{"formula": "CsCdAsBr6", "sg": "P312, #149", "xc": "r2SCAN+rVV10", "energy above hull [meV/atom]": 82, "cohesive energy [eV/atom]": 2.54, "density [g/cm³]": 3.90}